Calculated properties

According to r²SCAN, Cd₂HgTe₃ (No. 119) (remark: doubtful: it includes the strain energy of another functional's geometry) has a formation energy of -0.43 eV per atom. According to GGA-PBE, In₂Ga₅As₇ (No. 8) (Cm order with 38% unlike pairs) has a formation energy of -0.31 eV per atom. At the GGA-PBE level, HfZr₄V₂N₇ (No. 8) (remark: doubtful: it includes the strain energy of another functional's geometry) shows a formation energy of -1.68 eV per atom. At the GGA-PBEsol level, SnGe (P63mc) (remark: doubtful: it includes the strain energy of another functional's geometry) shows a formation energy of 0.05 eV per atom.